{"formula": "HI* → H* + I* on CH2CHCH2-precovered Mo(110) (2.7 CH2CHCH2/nm²)", "case": "supercell area of 1.12 nm²", "xc": "harmonic transition-state theory on optB88-vdW//rev-vdW-DF2", "remark": "the same calculation in rev-vdW-DF2 missed its lab check on clean surfaces' barriers; any barrier to entering the layer is left out", "log10 of the reaction probability per collision from the gas (300 °C, if the layer doesn't block it)": 0.0}